Simulation summary

Task: estimate the r2SCAN result for the (30-31) surface of CaNi2Zn3 (P6/mmm) (no spin).
Answer: surface energy σ 1.33 J/m2

Q: What does HSE06 give for Cd4TeSe3 (Pmm2, #25)?
A: The calculated Eg is 1.28 eV.

Task: estimate the r2SCAN result for BaPt2S3 (P41212, #92).
Answer: bulk modulus B 71 GPa

Task: estimate the r2SCAN+U result for NiGaO3 (P-1, #2).
Answer: E_form -1.50 eV/atom